Computed values

Mo2C in P-31m, no. 162, (10-10) surface, slab thickness = 18.0 Å by r2SCAN => average nearest-neighbor distance ⟨d_NN⟩ 2.084 Å, geometric slab thickness excluding atomic radii 16.57 Å, shortest interatomic contact 1.995 Å
Hf5NbRh4 in P4/mmm, no. 123 by HSE06 => theoretical electronic band gap 0.00 eV